DFT results

the reaction TaF5(g) + 13/4 Si3H8(g) → TaSi2(s) + 5/4 SiF4(g) + 13/2 SiH4(g) was studied in ωB97M(2) with measured sublimation enthalpies and rev-vdW-DF2's formation energy of the solid (remark: the same calculation in ωB97M-V missed its lab check), where its reaction enthalpy at 298 K equals -4.32 eV.
the reaction MoCl₄(g) + 4 SiH₄(g) → MoSi₂(s) + 2 SiCl₂(g) + 8 H₂(g) was studied in ωB97M-V with measured sublimation enthalpies and rev-vdW-DF2's formation energy of the solid (remark: this method missed its lab check), where its reaction enthalpy at 298 K equals -2.59 eV.
the reaction Mo(PhEt)2(g) + 16 H2O(g) → Mo(s) + 16 CO(g) + 26 H2(g) (PhEt: ethylbenzene) was studied in CCSD(T) with measured sublimation enthalpies, where its reaction enthalpy at 298 K equals 19.57 eV.
Within CCSD(T) with measured sublimation enthalpies and rev-vdW-DF2's formation energy of the solid, the reaction 3 Rh(CH2CHCH2)3(g) + 4 SiH4(g) → Rh3Si4(s) + 9 CH3CHCH2(g) + 7/2 H2(g) is found to have a reaction enthalpy at 298 K of -11.88 eV.